Calculated properties

cubic LaTe(100) deposited on tetragonal CoPt(101) was studied in r2SCAN+rVV10, where its work of separation W_sep equals 2.11 J/m2, its shortest interatomic distance across the interface equals 2.68 Å and its Φ(LaTe) − Φ(CoPt) equals -2.18 eV. zinc-blende ZnTe(110) deposited on tetragonal HfO2(100) was studied in r2SCAN+rVV10, where its work of separation W_sep equals 0.621 J/m2, its shortest interatomic distance across the interface equals 1.96 Å and its interface dipole potential step ΔV equals 1.09 eV. Within r2SCAN+rVV10, tetragonal MgAs4(100) deposited on tetragonal BaTiO3(110) is found to have a work of separation W_sep of 0.779 J/m2, a shortest interatomic distance across the interface of 1.86 Å and an interface dipole potential step ΔV of 0.860 eV. Within r2SCAN+rVV10, the Cd(0001)/Ta-terminated TaN(10−11) (tungsten carbide type) interface is found to have a work of separation W_sep of 2.37 J/m2, an interfacial work of adhesion (bounded above by 2γ of the metal) of 0.919 J/m2, a contact angle (CA) of 0 deg and a vertical distance across the interface of 2.47 Å.